DFT results

HfSiC2 (space group Pmc21, No. 26), (010) surface plane, 12.4-Å-thick slab by DFT (r2SCAN) => surface energy per unit area 2.24 J/m^2
Ni2AuCu (space group P4mm), (110) surface, 3.8 Å film by BEEF-vdW (remark: doubtful: it includes the strain energy of another functional's geometry) => surface energy per unit area 1.40 J/m^2
VMoMnFeAl (space group R3m, No. 160), (11-20) surface plane, 8.1-Å-thick slab by DFT (r2SCAN) => surface energy per unit area 2.86 J/m^2
YFe4Sn6 (space group I-42m, No. 121), (001) surface plane, 14.1-Å-thick slab by DFT (r2SCAN) => surface energy per unit area 0.72 J/m^2
FeAlO4 (space group I41md, No. 109), (110) surface plane, 8.7-Å-thick slab by PET-OMat-S (machine-learned potential) (remark: not the ground state) => surface energy per unit area 0.73 J/m^2
Sc3PtGa2Al3 (space group P-62m, No. 189), (10-10) surface plane, 11.5-Å-thick slab by MACE-MPA-0 (machine-learned potential) => surface energy per unit area 1.43 J/m^2
YbMgGe (space group Pnma, No. 62), (100) surface plane, 7.2-Å-thick slab by DFT (r2SCAN) => surface energy per unit area 1.03 J/m^2
TaRu2 (space group I41/amd), (101) surface, 7.6 Å film by hybrid DFT (HSE06) (remark: doubtful: it includes the strain energy of another functional's geometry) => surface energy per unit area 3.15 J/m^2